r2SCAN gives Ga1 In4 P4 Sb1 (space group Imm2, No. 44) a G_Hill of 33.19 GPa, an E_VRH of 85.12 GPa, a polycrystalline Poisson's ratio ν (Hill average) of 0.282, a Vickers hardness (empirical model) of 5.012 GPa and a longitudinal wave speed cL in a polycrystal of 4.718 km/s.

PET-OMat-S (machine-learned potential) gives YNi2Ga (space group P63/mmc) a G_Hill of 44.90 GPa, an E_VRH of 116.6 GPa, a single-crystal elastic constant C11 of 196.2 GPa, a single-crystal elastic constant C12 of 88.00 GPa, a single-crystal elastic constant C13 of 56.48 GPa and a single-crystal elastic constant C33 of 117.2 GPa.